DFT results

DFT (LDA) run on InB5N6 (space group P-6m2, no. 187) (remark: doubtful) finished: electronic density of states near the Fermi level (within about 0.4 eV) = 0.069 states/eV per atom
DFT-PBEsol run on TiRu3O8 (space group P2/m) finished: electronic density of states near the Fermi level (within about 0.4 eV) = 0.600 states/eV per atom
DFT-PBE run on Mn5Sn3 (space group P63/mcm) finished: electronic density of states near the Fermi level (within about 0.4 eV) = 0.668 states/eV per atom, spin polarisation near the Fermi level = -38.19 %, highest spin magnetic moment among all atomic sites = 3.287 μB
DFT-PBE run on InAgO (space group Cmme, no. 67) finished: electronic density of states near the Fermi level (within about 0.4 eV) = 0.126 states/eV per atom
vdW-DF2 run on PtNi3PbSi (space group P3m1, no. 156), in the PtNi3GeSi lattice finished: electronic density of states near the Fermi level (within about 0.4 eV) = 0.475 states/eV per atom
DFT-PBE run on Al3PN4 (space group P3m1), on the lattice of Al3BN4 finished: electronic density of states near the Fermi level (within about 0.4 eV) = 0.169 states/eV per atom
DFT-PBEsol run on NbMoTe4 (space group Pmma, no. 51), under an applied pressure of 2 GPa (remark: doubtful) finished: electronic density of states near the Fermi level (within about 0.4 eV) = 0.529 states/eV per atom
optB88-vdW run on YVSe2Te2 (space group P-6m2, no. 187) finished: electronic density of states near the Fermi level (within about 0.4 eV) = 0.735 states/eV per atom, highest spin magnetic moment among all atomic sites = 1.536 μB
vdW-DF-cx run on Ga3B3N4P2 (space group P3m1) finished: electronic density of states near the Fermi level (within about 0.4 eV) = 0.231 states/eV per atom
DFT-PBE run on Hf3NbO8 (space group P2/m, no. 10) (remark: doubtful) finished: electronic density of states near the Fermi level (within about 0.4 eV) = 0.270 states/eV per atom
WC+SOC run on ZrSn3S6Te2 (space group Cm) finished: electronic density of states near the Fermi level (within about 0.4 eV) = 0.233 states/eV per atom
DFT-PBEsol run on MnZn4 (space group Im-3m), -1% uniaxial strain along [001] (remark: not the ground state; doubtful) finished: electronic density of states near the Fermi level (within about 0.4 eV) = 0.756 states/eV per atom
DFT (LDA) run on ordered Sn0.4375Ge0.1875Si0.375 (space group Pm, no. 6) finished: electronic density of states near the Fermi level (within about 0.4 eV) = 0.150 states/eV per atom
DFT (r2SCAN) run on WSiC2 (space group P3m1, no. 156) finished: electronic density of states near the Fermi level (within about 0.4 eV) = 0.384 states/eV per atom
DFT (r2SCAN) run on Cu2Sc3GaO8 (space group R-3m, no. 166), under biaxial strain of -1.5% in the (11-20) plane (remark: doubtful) finished: electronic density of states near the Fermi level (within about 0.4 eV) = 0.205 states/eV per atom, spin polarisation near the Fermi level = -94.87 %
PBE+D3(BJ) run on TaSn4S9Se (space group P3m1, no. 156) finished: electronic density of states near the Fermi level (within about 0.4 eV) = 0.153 states/eV per atom
r2SCAN+D3(BJ) run on InSb-IV (space group Cmcm) finished: electronic density of states near the Fermi level (within about 0.4 eV) = 0.326 states/eV per atom
DFT-PBEsol run on AgCu2Al (space group Imm2) finished: electronic density of states near the Fermi level (within about 0.4 eV) = 0.287 states/eV per atom
rev-vdW-DF2 run on Li7Pb2 (space group Cmmm, no. 65) finished: electronic density of states near the Fermi level (within about 0.4 eV) = 0.209 states/eV per atom
DFT-PBEsol run on Sn5Cu3O8 (space group P4mm), -2.25% biaxial strain in the (001) plane finished: electronic density of states near the Fermi level (within about 0.4 eV) = 0.258 states/eV per atom
PBE+D3(BJ) run on MoNbS3Se (space group P-6m2, no. 187) (remark: doubtful: the average over energy may be far from the value at the Fermi level itself, and can even change the other way) finished: electronic density of states near the Fermi level (within about 0.4 eV) = 0.369 states/eV per atom
DFT-PBEsol run on Ta3Ti2V2C7 (space group R-3m) finished: electronic density of states near the Fermi level (within about 0.4 eV) = 0.355 states/eV per atom
DFT (r2SCAN) run on AuAg9In2 (space group Cmmm, no. 65), uniaxially strained by +1.6% along [100], zero transverse strain finished: electronic density of states near the Fermi level (within about 0.4 eV) = 0.283 states/eV per atom, longitudinal stress in uniaxial tension (+) or compression (−) = 2.361 GPa
DFT-PBE run on HfMoCN (space group Pm, no. 6), under biaxial strain of +1% in the (001) plane finished: electronic density of states near the Fermi level (within about 0.4 eV) = 0.350 states/eV per atom